Simulation summary

Crystal  Space group  System  Functional  Remark  Result
Li2HfBr6  P-31m  -  rVV10  -  cell volume per atom 26.7 Å^3/atom
Sr2Sb2O2S3  C2/m  +2.4% biaxial strain in the (001) plane  MACE-MPA-0 (machine-learned potential)  -  cell volume per atom 23.3 Å^3/atom
Cu2Al  Cmcm  -  GGA-PBEsol  -  density of states N(E) averaged over approximately E_F ± 0.2 eV 0.292 states/eV per atom; ħω_p (directional average) 7.809 eV; bulk resistivity × MFP, directional mean 8.205 10⁻¹⁶ Ω m²
Sr2SnO4  Cmce  -  GGA-PBEsol  -  cell volume per atom 14.8 Å^3/atom
BaCa4Mg  P4/mmm  -  HSE03  -  calculated band gap 0.00 eV
Hf3Ru  Immm  -  GGA-PBEsol  -  calculated band gap 0.00 eV
Cu3PSe4  P-43m  -  HSE  -  polycrystalline shear modulus in the Voigt-Reuss-Hill approximation 25.80 GPa; modulus of elasticity (Hill average) 68.26 GPa; elastic tensor component C11 85.99 GPa; elastic tensor component C12 53.38 GPa; elastic tensor component C44 35.09 GPa; Hill-averaged Poisson ratio 0.323
CdCN2  R-3m  -  r²SCAN  without LO-TO splitting  highest-frequency Γ mode without LO–TO splitting 2042 cm^-1
LiAgCu  P3m1  -  GGA-PBEsol  -  lowest zone-center optical phonon frequency (negative if imaginary) 71.20 cm^-1; phonon resistivity ρ_ph perpendicular to c at T = 300 K 4.859 uOhm cm; phonon-limited electrical resistivity ρ_c at 300 K 13.35 uOhm cm; e-ph coupling constant 0.310; mean free path of electrons at 300 K 14.67 nm
Sc3CuO  Pm-3m  -  r²SCAN  -  density ρ 4.411 g/cm³; nearest-neighbor distance averaged over all atoms 2.340 Å; length of lattice vector a 4.322 Å; Cu-site bond length averaged over the 12 nearest neighbours 3.056 Å
MgZn4S5  I-4m2  -  GGA-PBEsol  -  average electron effective mass 0.18 m_e
Pb3SnS2Se2  R-3m  -  GGA-PBEsol  -  elastic tensor component C44 49.75 GPa; Hill-averaged Poisson ratio 0.270; speed of sound (longitudinal, polycrystalline) 3.594 km s⁻¹; shear sound speed (polycrystalline) 2.018 km s⁻¹; Debye temperature from elastic wave velocities 224.5 K
CuIn4AlTe8  P-42m  -  mBEEF  doubtful  average electron effective mass 0.13 m_e
LaGaOSe2  Aem2  -  GGA-PBEsol  -  density ρ 6.063 g/cm³; nearest-neighbor distance averaged over all atoms 2.361 Å; length of lattice vector a 12.53 Å; lattice parameter b 5.717 Å; unit cell dimension c 5.852 Å; Ga-site bond length averaged over the 6 nearest neighbours 2.737 Å
Mo5As2P3  P-6m2  cell parameters taken from Ta5As2P3  N12  -  density of states N(E) averaged over approximately E_F ± 0.2 eV 0.497 states/eV per atom
AlS  Pnnm  -  PBEsol on HSE06 bands with spin–orbit coupling  -  directionally averaged electron mobility at 300 K 10.73 cm²/Vs; hole mobility μ_h at 300 K (averaged over directions) 14.45 cm²/Vs
SrLa2Ag  P4mm  -  GGA-PBEsol  without LO-TO splitting  highest-frequency Γ mode without LO–TO splitting 109 cm^-1
Pd4Ni  I4/mmm  -  GGA-PBEsol  -  calculated band gap 0.00 eV
Sc2In2AlN5  R3m  -  r²SCAN+D3(BJ)  -  lowest zone-center optical phonon frequency (negative if imaginary) 88.17 cm^-1; ⟨ε_∞⟩ 7.583; mean long-wavelength refractive index 2.754; n_e − n_o -0.029
Sn2Pb2S2TeSe  Pm  -  r²SCAN+rVV10  -  formation energy per atom -0.52 eV/atom
FeSc3N  Pm-3m  -  SCAN  -  density of states N(E) averaged over approximately E_F ± 0.2 eV 0.804 states/eV per atom; spin polarization near E_F -27.79 %; largest atomic spin magnetic moment 2.638 μ_B
HfSn2GeO8  Cmm2  -  GGA-PBEsol  -  calculated E_g (direct) 1.782 eV
Ti2MnRu  Fm-3m  -  GGA-PBEsol  -  density of states N(E) averaged over approximately E_F ± 0.2 eV 0.719 states/eV per atom; average v_F 4.125 10⁵ m/s; spin polarization near E_F -26.56 %; largest atomic spin magnetic moment 0.519 μ_B
HfSiC2  Pmc21  -1.2% biaxial strain in the (001) plane  BLYP  -  cell volume per atom 13.4 Å^3/atom
TiAl2Si  Cmcm  -  GGA-PBEsol  -  calculated band gap 0.00 eV
La4Pt2SiGe5  Fmm2  -  PET-OMat-S (machine-learned potential)  -  Γ-point frequency of the computational cell's topmost phonon branch 339.6 cm^-1; ΔH_mix relative to La2PtGe3 (Pmm2) and La2PtSi3 (Pmm2) 3.652 meV per atom
BaCaAs12  Pm  -  GGA-PBEsol  -  formation energy per atom -0.19 eV/atom
GaAlTeS  P3m1  -2.4% biaxial strain in the (0001) plane  rev-vdW-DF2  -  cell volume per atom 25.6 Å^3/atom
ZrRuFeSi  F-43m  -  PBEsol+DMFT  -  maximum long-time d-shell magnetic moment in the paramagnetic phase 0.000 μ_B; maximum instantaneous local moment of a d shell 1.644 μ_B
Zr3PbO8  P-43m  -  mBJ  -  hole eff. mass (directional harmonic avg.) 1.691 m_e
SrCdF4  Cmc21  -  GGA-PBEsol  doubtful  hole eff. mass (directional harmonic avg.) 3.576 m_e
ZrNiCuSi2  I-4m2  +2.4% uniaxial strain along [100]  HSE  -  calculated band gap 0.00 eV